Computed values

Gold replacing aluminum (Au_Al) in wurtzite AlN (space group P6_3mc, No. 186) (charge +2, spin 1, about C3v symmetry, nucleus: N with 4 Al at 1.87 to 1.90 Å, 2.91 Å from the atom with the most spin, mean of 6 alike) was studied in r²SCAN on HSE06 geometries, where its e²Qq/h (¹⁴N) equals 0.13 MHz and its net spin within the atom's Voronoi cell equals 0.042 electrons.
Within DFT-r2SCAN, the 10 non-hydroxyl O atoms (those within 4 Å of the defect) at interstitial H (charge -1; as a hydroxyl; nearest metals In at 2.6 Å, In at 2.6 Å, In at 2.7 Å, Zn at 2.9 Å and In at 2.9 Å) in a-InZnO (In:Zn = 5:1) (remark: not checked against measurements; a learned potential made the glass; it may ionize in a larger cell; metals trap two of the electrons, and in HSE06 such forms are almost never as stable as charge +1; includes a lasting rearrangement of the glass; without the cell's charged background, about 0.2 eV higher per unit of positive charge) is found to have an initial-state ⟨EB(defect) − EB(no defect)⟩ for the O 1s level of the same atoms of 0.05 eV.
Lithium replacing ruthenium (Li_Ru) in cubic RuSi (space group Pm-3m, No. 221) (Δμi ≤ 0 and vacancy E_f ≥ 0 as the only bounds on the rich limits, no limits from other compounds) was studied in PBEsol on r²SCAN geometries (remark: not checked against measurements), where its Li impurity formation energy in the Ru-rich limit, referenced to bulk Li equals 1.18 eV and its Li impurity formation energy in the Si-rich limit, referenced to bulk Li equals 0.26 eV.
Co on Hf's site in HfZrO4 (space group Pc) (polar orthorhombic phase, Hf and Zr in alternate (001) planes, charge -2, spin 3/2, about C1 symmetry, nucleus: O with 2 Zr at 2.11 to 2.21 Å, 1 Co at 2.14 Å and 1 Hf at 2.19 Å, 2.14 Å from the atom with the most spin) was studied in DFT-HSE06, where its ¹⁷O isotropic hyperfine coupling constant equals -10.7 MHz, its anisotropic part b of the ¹⁷O hyperfine interaction (A∥ = a_iso + 2b) equals -2.21 MHz, its ¹⁷O quadrupole coupling constant equals -0.85 MHz, its asymmetry parameter η equals 0.63, its net spin within the atom's Voronoi cell equals 0.029 electrons and its PAW-sphere s spin population of the atom equals 0.004 electrons.